Computed values

Task: estimate the r2SCAN+rVV10 result for GaN (wurtzite), In content 16.7% of cation sites ((0001) film, in-plane biaxial strain -3%, a single quasi-random Ga<sub>40</sub>In<sub>8</sub>N<sub>48</sub> configuration).
Answer: average AIM (Bader) charge of Ga 1.67 e, average AIM (Bader) charge of In 1.58 e and average AIM (Bader) charge of N -1.66 e

Q: What does PBE0-D3(BJ)//ωB97X-D3(BJ) give for the gas-phase ion-pair formation e⁻ + Ir(C5Me5)(CO)2 → Ir(C5Me5)(CO)⁻ + CO⁺ + e⁻ (remark: not checked against measurements)?
A: The thermochemical threshold E<sub>th</sub>(0 K) is 15.71 eV.

Task: estimate the B2GP-PLYP-D3(BJ)//ωB97X-D3(BJ) result for dissociative electron attachment to gas-phase IrH2Cl2 yielding IrHCl2⁻ + H (remark: not checked against measurements).
Answer: thermochemical threshold E<sub>th</sub>(0 K) -0.23 eV

Q: What does r2SCAN+rVV10 give for a gain peak (mostly the symmetric C-H stretch of CH3 bonded to N) in the infrared difference spectrum (after less before, reacting groups only, field normal to the surface, 20 cm-1 line width) of the step O-H* + SiMe2(NMe2)2 → O-SiMe(NMe2)2* + CH4 on amorphous SiO<sub>2</sub> with 4.1 OH/nm² (1.5 nm² surface cell) (remark: not checked against measurements; one small patch, and a learned potential made the glass; the product may have lower forms)?
A: The per-cell gain in infrared absorption intensity, given as that of one equally tall line is 19 km/mol.

Task: estimate the HSE06 on r2SCAN geometries result for a Zn atom (bonded to 3 O and 1 H; to 4 O without the defect; 1.76 Å from the defect) at interstitial H (charge -1; as H on metal; nearest metals Zn at 1.6 Å, Zn at 1.8 Å, Zn at 2.8 Å, Zn at 3.2 Å and Ga at 3.3 Å) in amorphous ternary oxide containing gallium and zinc in a mole ratio of 1 to 2 (remark: such values missed their lab check; a learned potential made the glass; usually not the lowest form at this charge; includes a lasting rearrangement of the glass; the sign means little, as η is near 1).
Answer: nuclear quadrupole coupling constant C_Q of ⁶⁷Zn -15.4 MHz

Task: estimate the rev-vdW-DF2 result for NH<sub>3</sub> adsorbed on Co/Si-terminated CoSi<sub>2</sub>(110) (supercell area of 1.21 nm²).
Answer: WF at 0.8 per nm² 4.33 eV, mean net charge per adsorbate from Bader analysis, coverage 0.8 per nm² 0.12 e, WF at 3.3 per nm² 2.84 eV, mean net charge per adsorbate from Bader analysis, coverage 3.3 per nm² 0.06 e, WF at 4.9 per nm² 2.51 eV and mean net charge per adsorbate from Bader analysis, coverage 4.9 per nm² 0.01 e

Task: estimate the r2SCAN with semicore states result for an O atom (bonded to 1 In and 3 Zn at 1.90 to 2.07 Å) in amorphous In-Ga-Zn oxide (In:Ga:Zn = 1:1:2) (defect-free, quenched sample 4) (remark: such values missed their lab check; a learned potential made the glass).
Answer: ¹⁷O quadrupole coupling constant (C_Q) -3.50 MHz

Task: estimate the TASK on r2SCAN geometries result for heavily gallium-doped Si<sub>3</sub>Ge (P-4m2) with 12.5% germanium-site substitution (1.5×10²¹ cm⁻³) (neutral dopants arranged periodically in an ordered alloy, fixed undoped r2SCAN cell, without spin-orbit interaction) (remark: not checked against measurements).
Answer: impurity scattering potential for holes (rms matrix element times cell volume) at q = 0.81 Å⁻¹ and 0.34 eV from the valence band edge 97 eV Å³

Task: estimate the PBEsol + harmonic transition-state theory on rescaled r2SCAN geometries and vibrations result for B diffusing interstitially in TiSi (titanium monosilicide) (Pnma, no. 62) (slowest axis ∥ [001]) (remark: not checked against measurements; most of the impurity would be trapped at vacancies, so a measured diffusivity would be lower).
Answer: log10 of the diffusion coefficient in m²/s at 100 °C -34.3, log10 of the diffusion coefficient in m²/s at 400 °C -21.6, log10 of the diffusion coefficient in m²/s at 800 °C -15.7, activation energy for diffusion from the Arrhenius slope at 400 °C 2.10 eV and base-10 logarithm of the Arrhenius prefactor for diffusion in m²/s at 400 °C -5.9

Task: estimate the r2SCAN+rVV10//rev-vdW-DF2 result for the conversion of adsorbed CH<sub>3</sub>CH(CH)NC(CH<sub>3</sub>)NCH(CH)CH<sub>3</sub> and adsorbed oxygen into adsorbed CH<sub>3</sub>CH(C)NC(CH<sub>3</sub>)NCH(CH)CH<sub>3</sub> and adsorbed OH on Co(0001) (remark: not checked against measurements; its magnetic state may differ from rev-vdW-DF2's).
Answer: reaction energy for separately adsorbed reactants and products 0.60 eV

Task: estimate the LAK on r2SCAN geometries result for a Ga atom (bonded to 4 O; 3.25 Å from the defect) at an O vacancy holding one H (charge -1; as H on metal; the missing O was bonded to 1 In, 1 Ga and 1 Zn; nearest metals Ga at 2.1 Å, Zn at 2.3 Å, Zn at 3.1 Å, In at 3.4 Å and Zn at 3.5 Å) in amorphous multicomponent oxide with In, Ga and Zn cations in a mole ratio of 1:3:6 (remark: such values missed their lab check; a learned potential made the glass; it may ionize in a larger cell; metals trap two of the electrons, and in HSE06 such forms are almost never as stable as charge +1).
Answer: ⁷¹Ga quadrupole coupling C_Q (eQV_zz/h) -11.4 MHz

Task: estimate the PBE0-D3(BJ)/SMD//B3LYP-D4 result for the NH<sub>3</sub>-facilitated splitting of the Si–N linkage of Si(NH<sub>2</sub>)<sub>3</sub>-NH<sub>2</sub> (a molecular model of silicon nitride) by water in aqueous media (microsolvated by 3 extra waters, 1 mol/L etchant, associative route) (remark: this method missed its lab check; the change with temperature is unreliable; ωB97M-V's Si-N barriers are far below those from measured etch rates).
Answer: log10 of the Eyring rate constant per bond (s⁻¹) at 80 °C and 1 M etchant 2.5

Task: estimate the HSE06 hybrid DFT result for a vacancy of Si in Si2N2O (Cmc21) (charge -3, spin 1/2, about C1 symmetry, nucleus: N with 3 Si at 1.69 to 1.75 Å, 2.79 Å from the atom with the most spin).
Answer: ¹⁴N isotropic hyperfine coupling constant 2.74 MHz, ¹⁴N anisotropic hyperfine constant b (A∥ = a + 2b) 1.61 MHz, quadrupolar coupling constant C<sub>Q</sub> for nitrogen-14 -2.17 MHz, asymmetry parameter η 0.04, integrated spin magnetization in the atom's Voronoi volume 0.025 electrons and spin-up minus spin-down s occupation in the atom's PAW sphere 0.001 electrons

Q: What does rev-vdW-DF2 give for decomposition of adsorbed Ir(CH<sub>2</sub>CHCH<sub>2</sub>)<sub>2</sub> to adsorbed Ir(CH<sub>2</sub>CHCH<sub>2</sub>) and adsorbed CH<sub>2</sub>CHCH<sub>2</sub> on the Ir(211) surface (remark: this method puts whole depositions too far uphill)?
A: The reaction energy for separately adsorbed reactants and products is -0.70 eV.

Task: estimate the ωB97X-D3(BJ) result for the oxidative addition Co(CO)<sub>3</sub>(g) + HI(g) → CoHI(CO)<sub>3</sub>(g) (remark: the path may end in a higher isomer of the product).
Answer: r(I···H) in the product (cleaved bond) 3.95 angstrom, Mayer bond order (MBO) of the cleaved I–H bond in the product 0.04, length of the newly formed Co–I bond in the product 2.51 angstrom, Mayer bond order of the new Co-I bond in the product 0.88, length of the newly formed Co–H bond in the product 1.48 angstrom and Mayer bond order of the new Co-H bond in the product 0.78

Task: estimate the detailed balance with unit sticking on optB88-vdW//rev-vdW-DF2 result for Al(CH<sub>3</sub>CH(CH<sub>2</sub>)CH<sub>3</sub>)Cl<sub>2</sub> adsorbate on IrAl(110) with mixed Al/Ir termination (remark: the same calculation in rev-vdW-DF2 missed its lab check on binding energies).
Answer: desorption rate constant at 200 °C, log10(k/s⁻¹) -4.7, desorption rate constant at 300 °C, log10(k/s⁻¹) -0.7 and desorption rate constant at 400 °C, log10(k/s⁻¹) 2.0

Task: estimate the TASK on r2SCAN geometries result for thallium-doped germanium (Fd-3m) with a substitutional dopant concentration of 6.8×10²⁰ cm⁻³ (1.56 at.%) (periodic neutral impurities, r2SCAN lattice of the undoped host, spin-orbit coupling neglected, conduction band minimum taken at the L point) (remark: the same calculation in HSE06 missed its lab check).
Answer: optical band gap widening 0.524 eV, hole optical mass 0.270 m_0 and ħω_p 1.87 eV

Task: estimate the a collision-limit estimate on PBE0-D3(BJ) result for the gas-phase reaction SiMe3(OCH2CF3) → SiMe3 + OCH2CF3 (remark: not checked against measurements).
Answer: log10 of the upper-bound first-order rate constant (s⁻¹) in the high-pressure limit at 200 °C -32.1, log10 of the upper-bound first-order rate constant (s⁻¹) in the high-pressure limit at 300 °C -23.0 and log10 of the upper-bound first-order rate constant (s⁻¹) in the high-pressure limit at 400 °C -16.7

Q: What does ωB97M-V with measured sublimation enthalpies and rev-vdW-DF2's formation energy of the solid give for the reaction Ni(acac)2(g) + 4 SiH2Cl2(g) → NiSi2(s) + 2 CH3C(O)CHCCH2(g) + 2 SiCl2(g) + H2(g) + 4 HCl(g) + 2 H2O(g) (acac: acetylacetonate) (remark: this method missed its lab check)?
A: The ΔH<sub>rxn</sub>(298 K) is 7.67 eV.

Q: What does r2SCAN+rVV10 give for the reaction Mo(PhEt)2 → Mo(PhEt)* + PhEt* (Mo(PhEt)2 = bis(ethylbenzene)molybdenum) at a full inhibitor layer of trimethoxy(propyl)silane (bound by Si(nPr)(OMe)3 → SiC5H13O2* + CH3O*; 1.7 per nm²) on bare TiN(100) surface (surface cell area 1.78 nm²) (remark: not checked against measurements; from a constrained structure, not a true saddle)?
A: The transition-state level, with the zero of energy at the separated reactants is 4.16 eV, the ΔE‡ (from the adsorbed state) is 4.80 eV and the ΔE<sub>TS</sub>, inhibited minus uninhibited surface, each at its best site is 4.19 eV.

Task: estimate the r2SCAN-D4//ωB97X-D3(BJ) result for the gas-phase dissociative electron attachment e⁻ + IrH(PF3)4 → IrH(PF3)3⁻ + PF3 (remark: not checked against measurements).
Answer: thermochemical threshold E<sub>th</sub>(0 K) -0.31 eV

Q: What does PBE0-D3(BJ)//ωB97X-D3(BJ) give for the gas-phase dissociative ionization e⁻ + SiCpH → SiCp + H⁺ + 2 e⁻ (remark: not checked against measurements)?
A: The thermochemical threshold E<sub>th</sub>(0 K) is 16.59 eV.

Q: What does r2SCAN ΔSCF on r2SCAN+rVV10 geometries give for an O atom (in ClOS; bonded to S, and to Si of the surface) of reacted SOCl2 (split into ClOS (on Si) and Cl (on Ge)) on Si0.5Ge0.5(100)-(2×1), with one H on each dimer atom (coverage 0.82 per nm²) (remark: its lab check passed, but had no case like this; one random arrangement of the alloy; other products may be lower)?
A: The O 1s BE (vs. E<sub>vac</sub> of the adsorbate-free surface, one-point calibration to experiment) is 536.89 eV.

Task: estimate the RPBE//r2SCAN+rVV10 result for the reaction Mn(hfac)* + Cl* + Hhfac(g) → Mn(hfac)2* + HCl(g) at a top Mn atom (originally bonded to 5 Cl) on MnCl<sub>2</sub>(10-14) surface (1.58 nm² supercell) (remark: not checked against measurements).
Answer: reaction energy of the ligand's uptake 0.77 eV

Q: What does r2SCAN-D4/SMD//B3LYP-D4 give for the aqueous-phase peroxyacetic acid oxidation of the Ge-H bond in a GeH(SiH<sub>3</sub>)F-H cluster representing SiGe (3 additional H2O treated explicitly, etchant at 1 mol dm⁻³, oxidation in one elementary step as an alternative to the lowest route found) (remark: this method missed its lab check; ωB97M-V's barriers for Ge and SiGe are far above those from measured etch rates)?
A: The activation free energy at 25 °C (largest rise from the reactants or any earlier minimum) is 64.4 kJ/mol.

Q: What does PBEsol on HSE06 geometries give for the F–H complex (F<sub>O</sub>–H<sub>i</sub>) in HfZrO<sub>4</sub> (hafnium zirconate) (Pc, no. 7) (polar orthorhombic phase, Hf and Zr in alternate (001) planes, charge +1, spin 1/2, on the O site with 1 Hf and 2 Zr at a mean 2.11 Å, about C1 symmetry, nucleus: Zr with 7 O at 2.07 to 2.21 Å, 3.34 Å from the atom with the most spin) (remark: hardly checked against measurements for such a metal; this charge is never the stable one; much of the isotropic part may be the PAW potential's error; the isotropic part is numerically unsure by about 3 MHz; the orbital term is left out, and may be large; the isotropic part lacks core polarization)?
A: The isotropic component of the ⁹¹Zr hyperfine tensor is 18.4 MHz.

Q: What does CCSD(T)//ωB97X-D3(BJ) give for the gas-phase dissociative ionization e⁻ + AlCl(OMe) → Al(OMe) + Cl⁺ + 2 e⁻ (remark: not checked against measurements)?
A: The thermochemical threshold E<sub>th</sub>(0 K) is 15.83 eV.

Q: What does r2SCAN meta-GGA give for a Pd atom occupying an Al lattice site in alpha-aluminium oxide (charge-state-specific ground-state geometry) (remark: not checked against measurements)?
A: The acceptor ionization energy (0/-) is 2.98 eV, the pressure coefficient of the (0/-1) transition level relative to the valence band maximum is 20 meV/GPa and the pressure coefficient of the energy separation from the (0/-1) level up to the CBM is 30 meV/GPa.

Task: estimate the rev-vdW-DF2 on r2SCAN+rVV10 geometries result for the reaction B-C + H2O → B-OH + H-C of one molecule with one B-C bond in amorphous SiBCN with 8 at.% H (Si<sub>28</sub>B<sub>24</sub>N<sub>54</sub>C<sub>8</sub>H<sub>10</sub> model) (single typical site: bond length 1.61 Å, B under attack with 2 N and 1 C neighbors, departing C with 1 B and 3 Si neighbors at 102°, 110° and 132° to the bond) (remark: the same calculation in r2SCAN+rVV10 missed its lab check on reaction energies; the glass is a bond-switching model; this glass's gap and easiest reactions may be those of defects).
Answer: energy of reaction from the separated gas molecule and glass, negative when energetically favored -0.90 eV

Task: estimate the ωB97M-V//ωB97X-D3(BJ) result for the reaction RuS<sub>2</sub>(g) → RuS(g) + S(g) (remark: not checked against measurements; unsure, as CCSD(T) disagrees; a ground state's spin is unsure).
Answer: dissociation energy at 0 K 3.40 eV

Task: estimate the RPBE result for S substituting for Ni at the coincidence interface of NiAl(110) with bcc Ta(110) (Γ = 1/0.70 atoms/nm², 2:3 interface supercell, twisted by 0°, Ta lattice strained 0.1% and 0.1%) (remark: not checked against measurements; an idealized interface, with no sites tried inside the Ta; the solute relaxes over 1 Å off that site).
Answer: min E<sub>seg</sub> vs. substitutional solute in bulk NiAl (E<sub>seg</sub> < 0: segregation favored) -2.11 eV

Task: estimate the rev-vdW-DF2 with HSE06 band edges result for a P atom occupying an Al lattice site in cubic aluminium arsenide (chemical potentials referenced to the elemental phases) (remark: not checked against measurements).
Answer: energy of defect formation with the Fermi level at the gap centre 2.64 eV and most stable charge state with the Fermi level at midgap 1 e